Relaxed structures from a DFT study of interstitial H near the interface of ZrO2/SiO2 on Si(001)

They can include metastable forms and reference structures, such as a clean host or a free molecule. Learned potentials proposed many of the starting structures, and made any amorphous part.

A periodic cell (H5O130Si122Zr33, net moment 1 μB), relaxed in r2SCAN:
290
Lattice="10.8885 0 0 0 10.8885 0 1.0815 -0.3679 38.1182" pbc="T T T"
O 2.849 2.71 0.217
Si 4.031 3.832 0.281
O 8.313 8.093 0.293
Si 9.461 9.241 0.298
Si 1.583 1.705 0.415
Si 1.983 6.992 0.375
Si 4.092 9.343 0.4
Si 7.194 6.941 0.515
Si 7.522 1.775 0.557
Si 9.192 3.561 0.615
Si 2.825 0.015 1.619
Si 0.244 8.111 1.585
Si 8.476 0.002 1.748
Si 5.678 2.75 1.667
Si 3.025 5.429 1.75
Si 8.309 5.351 1.826
Si 5.619 8.171 1.764
Si 0.096 2.732 1.879
Si 4.269 1.345 2.979
Si 9.78 6.762 3.023
Si 1.531 9.505 3.019
Si 1.559 4.123 3.088
Si 4.334 6.779 3.147
Si 7.025 9.545 3.062
Si 9.777 1.272 3.223
Si 6.923 4.071 3.179
Si 5.624 0.002 4.411
Si 2.929 2.703 4.403
Si 8.397 8.138 4.4
Si 2.908 8.165 4.422
Si 8.344 2.682 4.48
Si 0.211 5.455 4.472
Si 0.253 10.808 4.522
Si 5.639 5.437 4.559
Si 1.602 1.343 5.815
Si 6.975 1.334 5.812
Si 4.247 4.051 5.827
Si 9.73 4.064 5.809
Si 1.563 6.815 5.81
Si 7.05 6.807 5.83
Si 4.282 9.518 5.792
Si 9.731 9.47 5.822
Si 2.946 -0.009 7.198
Si 8.357 -0.032 7.152
Si 0.211 2.699 7.171
Si 5.631 2.703 7.177
Si 2.906 5.442 7.171
Si 8.386 5.424 7.202
Si 11.088 8.131 7.2
Si 5.657 8.164 7.175
Si 9.711 1.334 8.512
Si 1.557 4.088 8.53
Si 6.994 4.056 8.535
Si 4.29 6.782 8.527
Si 1.565 9.501 8.534
Si 7.023 9.518 8.541
Si 4.308 1.353 8.561
Si 9.737 6.782 8.575
Si 5.689 -0.001 9.912
Si 11.051 -0.048 9.874
Si 8.342 2.68 9.898
Si 2.949 2.758 9.884
Si 5.643 5.419 9.907
Si 11.091 5.416 9.929
Si 8.361 8.149 9.925
Si 2.945 8.153 9.899
Si 1.555 1.353 11.119
Si 9.677 4.059 11.242
Si 4.349 9.508 11.239
Si 7.02 1.333 11.332
Si 4.312 4.079 11.319
Si 1.579 6.795 11.259
Si 6.983 6.788 11.27
Si 9.7 9.511 11.311
Si 2.962 0.06 12.454
Si 11.054 2.63 12.489
Si 8.332 5.431 12.635
Si 11.104 8.147 12.628
Si 8.323 -0.064 12.747
Si 5.673 2.704 12.713
Si 2.959 5.49 12.655
Si 5.674 8.157 12.683
Si 1.523 4.019 13.761
Si 1.663 9.58 13.792
Si 4.273 1.287 13.984
Si 9.775 1.299 13.98
Si 9.728 6.79 13.982
Si 7.004 4.093 14.091
Si 4.245 6.896 14.095
Si 6.995 9.457 14.205
Si 2.618 2.499 15.128
Si 10.936 5.162 15.133
Si 0.55 0.156 15.22
Si 8.72 2.937 15.262
Si 3.269 8.749 15.279
Si 5.089 10.378 15.297
Si 5.836 5.743 15.378
Si 8.24 7.824 15.519
O 1.559 1.367 15.645
O 9.842 4.058 15.714
O 7.056 6.741 15.8
H 0.845 5.793 16.205
O 3.045 3.316 16.456
O 8.177 2.162 16.585
O 11.193 10.215 16.606
H 5.371 -0.077 16.695
O 2.478 8.623 16.731
O 5.085 5.412 16.777
O 8.909 8.09 16.99
Si 1.278 9.339 17.598
O 6.478 3.569 17.897
Si 2.577 3.369 18.015
O 10.019 5.905 18.009
Si 7.851 2.724 18.081
O 1.058 3.977 18.107
Si 5.306 4.648 18.187
Si 9.774 7.491 18.252
O 11.219 8.222 18.267
O 9.224 3.475 18.54
O 2.651 1.88 18.604
O 3.821 4.191 18.683
Si 10.497 4.501 18.701
O 1.97 10.249 18.729
O 7.415 1.536 19.05
O 5.936 5.576 19.344
Si 2.062 0.744 19.586
O 8.986 7.741 19.661
O 11.449 1.243 19.953
O 6.631 10.105 20.039
Si 7.517 0.561 20.332
O 10.738 4.772 20.257
O 9.114 0.265 20.474
O 2.951 0.562 20.909
Si 6.391 5.213 20.868
Si 10.375 1.025 21.124
O 7.84 4.556 21.098
Si 9.201 8.018 21.261
Zr 5.962 8.834 21.4
O 5.305 4.165 21.496
O 6.381 6.683 21.56
O 10.408 8.963 21.559
O 7.079 1.217 21.728
O 3.264 5.75 21.735
O 10.023 2.423 21.925
Zr 9.729 4.475 21.894
O 4.108 8.231 21.892
O 9.332 6.617 22.116
O 7.875 8.622 22.082
O 2.885 3.133 22.208
O 1.528 7.651 22.239
Si 3.913 4.363 22.265
O 11.01 0.277 22.413
Si 3.01 7.176 22.446
O 5.312 10.335 22.661
Zr 3.188 1.023 22.845
O 11.314 4.814 23.205
Zr 0.673 9.214 23.188
Zr 7.598 6.668 23.41
O 2.562 9.948 23.36
Zr 6.591 0.865 23.645
O 4.909 1.982 23.696
O 1.618 1.799 23.811
O 3.869 4.597 23.916
O 6.479 5.04 23.911
O 8.871 4.881 23.994
Zr 10.436 1.536 24.069
O 8.419 2.008 24.085
O 3.351 7.212 24.111
O 5.885 7.656 24.091
Zr 1.865 3.824 24.237
Zr 4.416 9.221 24.248
Zr 10.432 6.017 24.843
O 11.464 7.83 24.768
O 10.642 10.601 24.835
O 8.738 7.468 24.875
O 6.243 10.151 24.982
Zr 7.52 3.634 25.138
Zr 5.038 5.954 25.081
O 3.724 0.314 25.167
O 11.002 3.1 25.338
O 1.398 5.471 25.558
O 6.6 1.685 25.655
Zr 4.551 2.215 25.86
O 2.722 3.028 25.993
O 5.596 4.027 26.034
Zr 2.14 7.311 26.135
O 3.729 8.753 26.147
O 6.71 6.277 26.429
O 3.77 6.031 26.626
O 8.596 9.77 26.624
O 9.796 6.002 26.717
Zr 6.792 -0.245 26.893
Zr 8.301 7.595 26.904
Zr 10.512 10.422 26.919
O 1.482 0.793 26.995
O 8.007 3.757 27.037
O 1.288 9.131 26.997
Zr 3.034 10.461 27.047
O 9.928 1.478 27.122
Zr 0.949 2.744 27.269
O 4.724 0.866 27.47
O 6.496 8.813 27.713
Zr 6.505 4.914 28.03
O 9.977 7.961 28.146
O 1.875 6.856 28.176
O 7.286 1.124 28.323
O 10.4 3.941 28.338
Zr 8.903 2.49 28.544
O 2.269 3.763 28.456
O 4.919 3.642 28.57
Zr 3.366 5.476 28.639
O 8.035 6.185 28.682
Zr 9.978 5.888 28.919
O 5.223 6.387 29
O 2.837 9.638 29.006
O 10.615 10.361 29.006
Zr 0.848 8.536 29.13
Zr 5.611 1.849 29.378
O 0.875 1.906 29.5
O 7.31 3.47 29.562
Zr 5.799 8.331 29.598
O 5.424 10.499 29.821
O 3.715 1.5 30.043
O 11.087 6.984 30.283
Zr 2.337 2.981 30.391
O 9.237 1.864 30.455
O 2.867 5.148 30.519
O 7.447 8.199 30.547
Zr 3.594 10.339 30.708
Zr 10.895 0.514 30.758
O 9.564 4.673 30.942
O 0.968 9.431 31.014
O 4.497 8.514 31.156
O 5.87 2.456 31.43
Zr 7.938 3.247 31.583
O 1.9 0.981 31.782
O 1.075 3.742 31.865
Si 7.786 8.415 32.119
O 3.568 3.456 32.205
Si 10.602 4.555 32.171
O 7.066 4.922 32.273
O 9.254 7.89 32.395
Zr 11.277 7.948 32.356
O 7.535 9.975 32.447
O 9.938 0.129 32.503
O 2.413 7.289 32.496
Zr 2.576 5.305 32.647
Si 4.825 2.593 32.677
O 11.229 5.878 32.827
O 3.021 9.853 32.797
O 7.852 1.728 32.861
O 6.614 7.58 32.948
O 4.204 1.133 33.047
Si 8.446 0.252 33.111
Si 2.691 0.496 33.147
O 4.769 6.001 33.224
O 9.794 3.633 33.29
Si 6.408 5.958 33.291
Zr 4.226 8.114 33.343
O 5.438 3.278 34.035
O 11.208 8.751 34.194
H 5.102 9.5 34.271
O 1.897 0.796 34.496
O 2.38 5.142 34.628
O 8.293 0.055 34.739
O 7.213 5.803 34.714
Si 9.998 3.448 34.931
O 3.366 7.555 35.092
O 11.509 2.89 35.323
O 8.814 2.506 35.483
Si 5.119 2.767 35.549
O 9.652 4.905 35.539
O 9.243 7.469 35.489
Si 1.954 1.95 35.625
O 3.495 2.51 35.565
Si 2.388 6.393 35.641
Si 10.749 8.12 35.581
Si 7.832 1.231 35.733
O 6.225 1.572 35.749
Si 8.492 6.047 35.674
O 11.78 6.941 35.987
O 5.425 3.781 36.816
O 10.8 9.202 36.845
O 1.857 1.25 37.104
O 2.807 5.806 37.128
O 8.175 0.752 37.247
O 7.858 5.976 37.186
H 5.82 9.537 37.309
H 10.794 3.643 37.431
O 4.091 7.825 38.097

A periodic cell (H5O130Si122Zr33, net moment 1 μB), relaxed in r2SCAN:
290
Lattice="10.8885 0 0 0 10.8885 0 1.0815 -0.3679 38.1182" pbc="T T T"
O 2.864 2.718 0.141
O 8.32 8.095 0.216
Si 4.034 3.851 0.325
Si 9.454 9.259 0.306
Si 1.607 1.722 0.461
Si 7.194 6.965 0.535
Si 1.997 7.051 0.46
Si 4.103 9.377 0.463
Si 7.501 1.792 0.6
Si 9.176 3.568 0.644
Si 0.232 8.149 1.6
Si 2.831 0.043 1.658
Si 8.476 0.013 1.747
Si 5.673 2.778 1.691
Si 3.028 5.448 1.769
Si 8.303 5.377 1.832
Si 5.633 8.188 1.786
Si 0.104 2.755 1.883
Si 4.271 1.375 3.018
Si 9.775 6.785 3.043
Si 1.529 9.531 3.047
Si 1.555 4.146 3.115
Si 7.032 9.568 3.089
Si 9.782 1.287 3.226
Si 6.923 4.1 3.2
Si 4.342 6.798 3.172
Si 5.628 0.023 4.423
Si 2.926 2.731 4.418
Si 2.909 8.183 4.426
Si 8.399 8.16 4.411
Si 8.347 2.699 4.471
Si 0.21 5.483 4.481
Si 0.252 10.834 4.534
Si 5.643 5.461 4.575
Si 1.604 1.366 5.831
Si 6.982 1.358 5.82
Si 4.249 4.074 5.843
Si 9.729 4.082 5.813
Si 1.566 6.838 5.822
Si 7.055 6.83 5.847
Si 4.283 9.536 5.803
Si 9.733 9.491 5.836
Si 2.949 0.01 7.198
Si 8.359 -0.01 7.151
Si 0.211 2.722 7.171
Si 5.636 2.722 7.176
Si 8.39 5.442 7.201
Si 2.907 5.464 7.173
Si 0.204 8.151 7.202
Si 5.659 8.185 7.177
Si 9.714 1.353 8.515
Si 1.559 4.108 8.532
Si 6.997 4.075 8.537
Si 4.291 6.802 8.532
Si 1.568 9.52 8.539
Si 7.025 9.54 8.544
Si 4.313 1.372 8.563
Si 9.742 6.799 8.577
Si 5.691 0.017 9.909
Si 11.054 -0.029 9.868
Si 8.345 2.699 9.891
Si 2.953 2.776 9.875
Si 5.646 5.438 9.901
Si 11.095 5.435 9.925
Si 2.948 8.171 9.896
Si 8.365 8.169 9.917
Si 1.56 1.371 11.114
Si 9.682 4.074 11.238
Si 4.352 9.526 11.239
Si 7.025 1.351 11.328
Si 4.315 4.096 11.313
Si 1.583 6.812 11.26
Si 6.987 6.807 11.264
Si 9.704 9.528 11.308
Si 2.965 0.076 12.444
Si 11.06 2.646 12.476
Si 2.963 5.505 12.647
Si 8.337 5.451 12.618
Si 11.108 8.165 12.621
Si 8.328 -0.047 12.739
Si 5.676 2.72 12.7
Si 5.678 8.172 12.674
Si 1.529 4.03 13.755
Si 1.666 9.599 13.791
Si 4.278 1.301 13.975
Si 9.784 1.315 13.974
Si 9.732 6.805 13.975
Si 7.011 4.112 14.075
Si 4.252 6.908 14.092
Si 7 9.473 14.199
Si 2.624 2.506 15.112
Si 10.939 5.174 15.117
Si 0.556 0.174 15.213
Si 8.728 2.961 15.234
Si 3.276 8.761 15.266
Si 5.091 10.39 15.286
Si 5.846 5.756 15.361
Si 8.24 7.837 15.503
O 1.566 1.381 15.657
O 9.846 4.076 15.723
O 7.057 6.756 15.812
H 0.846 5.803 16.195
O 3.059 3.319 16.451
O 8.174 2.187 16.563
O 11.199 10.237 16.613
H 5.365 -0.064 16.687
O 2.485 8.634 16.73
O 5.106 5.405 16.77
O 8.912 8.094 16.988
Si 1.284 9.349 17.584
O 6.476 3.556 17.943
Si 2.589 3.368 18
O 10.032 5.907 18.017
Si 7.859 2.72 18.059
O 1.065 3.966 18.113
Si 5.305 4.647 18.175
Si 9.783 7.497 18.233
O 11.222 8.236 18.273
O 9.225 3.473 18.549
O 2.675 1.885 18.61
O 3.82 4.2 18.683
Si 10.503 4.494 18.681
O 1.975 10.246 18.739
O 7.452 1.508 19.019
O 5.925 5.575 19.35
Si 2.079 0.745 19.576
O 8.993 7.724 19.659
O 0.58 1.256 19.953
O 6.657 10.081 20.01
Si 7.543 0.539 20.295
O 10.736 4.756 20.252
O 9.138 0.237 20.463
O 2.955 0.565 20.916
Si 6.373 5.189 20.862
Si 10.389 1.013 21.106
O 7.827 4.551 21.123
Si 9.196 7.994 21.252
Zr 5.965 8.805 21.343
O 5.297 4.136 21.502
O 6.349 6.651 21.578
O 10.39 8.948 21.578
O 7.104 1.193 21.696
O 3.265 5.727 21.77
O 10.021 2.401 21.927
Zr 9.729 4.462 21.869
O 4.115 8.214 21.965
O 9.333 6.6 22.127
O 7.856 8.585 22.066
O 2.859 3.126 22.226
O 1.524 7.632 22.247
Si 3.913 4.333 22.281
O 11.023 0.266 22.404
Si 3.002 7.152 22.468
O 5.362 10.279 22.622
Zr 3.178 1.021 22.851
O 11.298 4.805 23.213
Zr 0.669 9.205 23.178
Zr 7.58 6.631 23.391
O 2.555 9.935 23.356
Zr 6.605 0.838 23.598
O 4.95 1.965 23.631
O 1.593 1.796 23.835
O 3.878 4.545 23.944
O 6.461 5.006 23.936
Zr 10.423 1.529 24.032
O 8.851 4.866 24.007
O 8.411 1.999 24.079
O 3.326 7.176 24.137
O 5.878 7.609 24.123
Zr 1.855 3.811 24.24
Zr 4.419 9.194 24.208
Zr 10.417 6.007 24.827
O 11.443 7.829 24.771
O 10.62 10.599 24.84
O 8.714 7.454 24.868
O 6.234 10.129 24.965
O 3.723 0.316 25.119
Zr 7.503 3.605 25.138
Zr 5.031 5.936 25.091
O 10.96 3.098 25.338
O 6.586 1.668 25.641
O 1.37 5.474 25.571
Zr 4.504 2.208 25.776
O 2.669 3.052 26.037
O 5.593 4.035 26.099
Zr 2.114 7.328 26.12
O 3.712 8.75 26.131
O 6.682 6.297 26.459
O 3.74 6.025 26.64
O 8.578 9.77 26.634
O 9.77 6.004 26.718
Zr 6.756 -0.216 26.852
Zr 8.283 7.602 26.877
Zr 10.496 10.415 26.903
O 1.449 0.799 27.011
O 1.267 9.134 27.004
Zr 3.041 10.496 26.994
O 9.911 1.471 27.149
O 7.996 3.751 27.05
Zr 0.91 2.749 27.226
O 4.745 0.85 27.475
O 6.468 8.83 27.707
Zr 6.486 4.904 28.016
O 9.971 7.964 28.145
O 1.847 6.851 28.189
O 7.274 1.116 28.341
O 10.377 3.933 28.358
Zr 8.879 2.485 28.543
O 2.202 3.783 28.492
O 4.858 3.696 28.646
Zr 3.356 5.469 28.581
O 8.014 6.185 28.692
Zr 9.951 5.89 28.885
O 5.182 6.401 28.998
O 2.802 9.643 28.996
O 10.599 10.346 29.046
Zr 0.839 8.531 29.123
Zr 5.584 1.858 29.324
Zr 5.76 8.332 29.536
O 0.863 1.871 29.553
O 7.275 3.457 29.565
O 5.383 10.482 29.861
O 3.691 1.484 30.032
O 11.037 6.99 30.307
Zr 2.322 2.939 30.352
O 9.227 1.873 30.475
O 2.856 5.179 30.542
O 7.366 8.207 30.57
Zr 3.55 10.341 30.674
Zr 10.854 0.489 30.772
O 9.527 4.674 30.966
O 4.402 8.459 31.109
O 0.981 9.394 31.065
O 5.819 2.502 31.432
Zr 7.897 3.248 31.566
O 1.937 0.904 31.819
O 1.05 3.722 31.842
Si 7.673 8.418 32.137
Si 10.569 4.524 32.176
O 3.502 3.424 32.261
O 7.038 4.947 32.273
Zr 11.132 7.932 32.328
O 9.135 7.867 32.426
O 9.833 0.049 32.48
Zr 2.523 5.256 32.49
O 2.396 7.268 32.516
O 7.4 9.961 32.524
Si 4.824 2.63 32.708
O 7.797 1.722 32.841
O 11.253 5.842 32.828
O 3.207 9.877 32.92
O 6.476 7.597 32.972
Si 8.364 0.246 33.127
Si 2.742 0.515 33.191
O 4.243 1.175 33.151
O 4.699 5.953 33.179
Zr 4.104 8.018 33.161
O 9.785 3.609 33.301
Si 6.354 5.942 33.305
O 5.414 3.351 34.062
O 11.152 8.766 34.146
O 1.929 0.795 34.53
O 2.474 5.185 34.724
O 7.164 5.837 34.719
O 8.215 0.071 34.754
Si 9.96 3.45 34.952
O 3.412 7.646 35.05
H 2.86 4.397 35.156
O 11.494 2.899 35.31
O 8.765 2.513 35.467
O 3.409 2.694 35.532
O 9.614 4.921 35.515
O 9.225 7.474 35.453
Si 5.1 2.823 35.585
Si 10.709 8.163 35.565
O 6.159 1.581 35.731
Si 1.922 1.946 35.668
Si 8.455 6.065 35.693
Si 2.434 6.555 35.717
Si 7.78 1.248 35.77
O 11.788 6.984 35.878
O 5.417 3.828 36.828
O 10.8 9.216 36.824
O 1.89 1.237 37.115
O 2.824 5.913 37.146
O 7.832 6.001 37.19
O 8.123 0.787 37.269
H 10.736 3.631 37.432
H 5.823 9.573 37.36
O 4.098 7.872 38.104

A periodic cell (H5O130Si122Zr33, net moment 1 μB), relaxed in r2SCAN:
290
Lattice="10.8885 0 0 0 10.8885 0 1.0815 -0.3679 38.1182" pbc="T T T"
O 2.885 2.717 0.162
O 8.376 8.127 0.229
Si 4.061 3.847 0.306
Si 9.532 9.272 0.307
Si 2.046 7.047 0.392
Si 4.145 9.388 0.448
Si 1.619 1.726 0.451
Si 7.544 1.797 0.591
Si 9.22 3.577 0.64
Si 7.258 6.991 0.555
Si 2.862 0.047 1.644
Si 0.294 8.139 1.584
Si 8.527 0.023 1.739
Si 5.709 2.78 1.677
Si 3.062 5.457 1.739
Si 8.353 5.385 1.837
Si 5.673 8.204 1.782
Si 0.138 2.763 1.892
Si 4.309 1.375 3.005
Si 9.831 6.789 3.038
Si 1.575 9.526 3.037
Si 1.6 4.156 3.103
Si 7.079 9.578 3.081
Si 9.819 1.292 3.229
Si 6.962 4.101 3.189
Si 4.378 6.799 3.153
Si 5.668 0.026 4.417
Si 2.966 2.734 4.408
Si 2.953 8.182 4.422
Si 8.444 8.164 4.403
Si 8.383 2.702 4.475
Si 0.256 5.484 4.48
Si 0.292 10.83 4.527
Si 5.678 5.462 4.564
Si 1.643 1.366 5.821
Si 7.017 1.359 5.82
Si 4.287 4.075 5.837
Si 9.769 4.085 5.811
Si 1.608 6.84 5.822
Si 7.093 6.831 5.836
Si 4.325 9.537 5.798
Si 9.772 9.492 5.833
Si 2.986 0.01 7.194
Si 8.396 -0.01 7.152
Si 0.248 2.719 7.168
Si 5.67 2.724 7.176
Si 8.426 5.443 7.198
Si 2.945 5.463 7.174
Si 0.241 8.152 7.202
Si 5.698 8.184 7.174
Si 9.751 1.352 8.515
Si 1.595 4.106 8.531
Si 7.033 4.075 8.537
Si 4.33 6.801 8.531
Si 1.605 9.521 8.537
Si 7.061 9.539 8.544
Si 4.348 1.371 8.562
Si 9.777 6.799 8.576
Si 5.724 0.015 9.909
Si 11.089 -0.031 9.87
Si 8.379 2.696 9.891
Si 2.987 2.774 9.878
Si 5.681 5.436 9.903
Si 11.128 5.431 9.926
Si 2.983 8.169 9.896
Si 8.4 8.166 9.919
Si 1.594 1.369 11.117
Si 9.714 4.071 11.24
Si 4.383 9.525 11.241
Si 7.058 1.349 11.329
Si 4.349 4.094 11.316
Si 1.616 6.809 11.259
Si 7.021 6.805 11.267
Si 9.738 9.525 11.31
Si 2.995 0.072 12.449
Si 11.091 2.642 12.478
Si 8.367 5.446 12.621
Si 2.994 5.503 12.649
Si 11.14 8.16 12.623
Si 8.358 -0.051 12.739
Si 5.707 2.716 12.704
Si 5.708 8.17 12.676
Si 1.56 4.027 13.756
Si 1.696 9.593 13.795
Si 4.309 1.297 13.979
Si 9.815 1.309 13.973
Si 9.763 6.798 13.975
Si 7.038 4.109 14.08
Si 4.279 6.908 14.094
Si 7.029 9.469 14.2
Si 2.652 2.501 15.114
Si 10.97 5.168 15.12
Si 0.583 0.165 15.218
Si 8.757 2.953 15.233
Si 3.303 8.76 15.276
Si 5.123 10.386 15.291
Si 5.868 5.753 15.366
Si 8.267 7.83 15.5
O 1.593 1.375 15.65
O 9.876 4.066 15.718
O 7.083 6.752 15.807
H 0.879 5.796 16.196
O 3.079 3.311 16.454
O 8.204 2.171 16.556
O 11.227 10.232 16.618
H 5.402 -0.066 16.689
O 2.514 8.636 16.738
O 5.117 5.416 16.772
O 8.944 8.087 16.977
Si 1.308 9.344 17.597
O 6.499 3.562 17.899
Si 7.871 2.712 18.048
Si 2.605 3.352 18.006
O 10.055 5.891 17.998
O 1.081 3.951 18.114
Si 5.322 4.638 18.169
Si 9.808 7.48 18.225
O 11.246 8.221 18.267
O 9.236 3.461 18.544
O 2.694 1.868 18.61
O 3.84 4.186 18.68
Si 10.517 4.481 18.68
O 1.991 10.237 18.755
O 7.431 1.507 19
O 5.942 5.55 19.353
Si 2.102 0.739 19.596
O 9.002 7.696 19.64
O 0.604 1.258 19.964
O 6.671 10.053 19.968
O 10.742 4.754 20.247
Si 7.563 0.507 20.252
O 9.164 0.223 20.377
O 2.967 0.566 20.937
Si 6.375 5.171 20.872
Si 10.382 1.002 21.084
O 7.83 4.543 21.142
Si 9.208 7.978 21.232
Zr 5.97 8.791 21.316
O 5.298 4.12 21.511
O 10.413 8.924 21.532
O 6.343 6.641 21.574
O 7.16 1.141 21.67
O 3.283 5.702 21.814
O 10.002 2.389 21.9
Zr 9.744 4.452 21.874
O 4.117 8.2 21.979
O 7.864 8.575 22.035
O 9.34 6.593 22.122
O 2.84 3.124 22.23
O 1.525 7.607 22.247
Si 3.922 4.302 22.311
O 10.958 0.24 22.398
Si 3.002 7.135 22.478
O 5.392 10.248 22.597
Zr 3.164 1.055 22.891
O 11.294 4.793 23.219
Zr 0.665 9.195 23.158
O 2.54 9.921 23.348
Zr 7.581 6.628 23.377
O 5.008 1.961 23.515
Zr 6.626 0.826 23.563
O 1.514 1.785 23.814
O 6.455 5.016 23.943
Zr 10.386 1.516 24.022
O 3.908 4.481 23.987
O 8.845 4.877 24.004
O 8.391 2.025 24.059
O 3.325 7.157 24.147
O 5.874 7.609 24.116
Zr 4.417 9.184 24.165
Zr 1.847 3.762 24.273
Zr 10.425 6.004 24.817
O 11.439 7.828 24.759
O 10.579 10.585 24.834
O 8.705 7.468 24.852
O 6.196 10.138 24.949
O 3.697 0.364 25.061
Zr 7.5 3.617 25.128
Zr 5.021 5.95 25.1
O 10.918 3.096 25.354
O 6.552 1.689 25.599
Zr 4.458 2.312 25.605
O 1.363 5.481 25.585
O 2.622 3.051 26.097
O 5.593 4.067 26.114
Zr 2.109 7.338 26.117
O 3.681 8.799 26.095
O 6.655 6.34 26.459
O 8.526 9.799 26.62
O 9.745 6.026 26.709
O 3.744 6.057 26.667
Zr 6.706 -0.167 26.816
Zr 8.259 7.634 26.848
Zr 10.459 10.41 26.886
Zr 3.015 10.546 26.94
O 1.4 0.802 26.976
O 7.972 3.784 27.046
O 1.25 9.149 26.987
O 9.86 1.466 27.154
Zr 0.873 2.761 27.242
O 4.673 0.916 27.423
O 6.405 8.879 27.68
Zr 6.447 4.946 28.004
O 9.954 8.009 28.107
O 1.831 6.886 28.195
O 7.209 1.151 28.322
O 10.329 3.954 28.358
Zr 8.83 2.507 28.513
O 2.14 3.849 28.51
O 4.809 3.752 28.64
Zr 3.329 5.509 28.633
O 7.987 6.222 28.679
Zr 9.919 5.917 28.854
O 5.171 6.446 29.02
O 2.789 9.695 28.956
O 10.575 10.364 29.038
Zr 11.712 8.557 29.097
Zr 5.512 1.905 29.273
O 11.723 1.897 29.515
O 7.209 3.467 29.542
Zr 5.742 8.385 29.508
O 5.338 10.536 29.835
O 3.639 1.529 30.023
Zr 2.279 2.989 30.345
O 10.998 7.024 30.291
O 9.185 1.899 30.458
O 7.38 8.314 30.513
O 2.847 5.185 30.585
Zr 3.51 10.386 30.641
Zr 10.823 0.524 30.736
O 9.427 4.689 30.941
O 0.989 9.421 31.039
O 4.384 8.507 31.097
O 5.747 2.559 31.42
Zr 7.827 3.23 31.526
O 1.88 0.934 31.806
O 0.923 3.734 31.797
Si 7.673 8.484 32.082
Si 10.447 4.541 32.156
O 3.413 3.45 32.297
O 7.075 4.971 32.276
Zr 11.118 7.981 32.298
O 9.804 0.053 32.44
O 9.124 7.93 32.409
O 2.379 7.25 32.497
O 7.359 9.995 32.54
Zr 2.295 5.213 32.558
Si 4.75 2.654 32.7
O 7.76 1.732 32.829
O 11.127 5.867 32.808
O 6.495 7.605 32.893
O 3.136 9.893 32.909
Si 8.353 0.269 33.117
O 4.194 1.173 33.093
Zr 4.026 8.093 33.139
Si 2.683 0.542 33.176
O 9.736 3.634 33.323
Si 6.568 6.008 33.34
O 4.887 5.958 33.448
O 5.381 3.348 34.052
H 4.431 5.42 34.129
O 11.212 8.794 34.125
O 1.884 0.795 34.524
O 2.656 5.268 34.557
O 8.272 0.102 34.745
O 7.353 5.897 34.728
Si 10 3.463 34.961
O 3.473 7.694 35.029
O 11.529 2.912 35.292
O 8.794 2.549 35.495
O 9.339 7.512 35.491
O 3.48 2.529 35.555
Si 5.104 2.789 35.578
O 9.735 4.937 35.56
Si 2.517 6.499 35.618
Si 10.832 8.183 35.56
O 6.208 1.583 35.709
Si 1.951 1.951 35.666
Si 8.609 6.098 35.744
Si 7.823 1.268 35.768
O 11.882 6.98 35.832
O 5.441 3.809 36.812
O 10.923 9.22 36.833
O 1.867 1.257 37.128
O 2.903 5.912 37.083
O 7.922 6.016 37.208
O 8.166 0.79 37.263
H 10.802 3.63 37.436
H 5.877 9.594 37.357
O 4.154 7.878 38.082
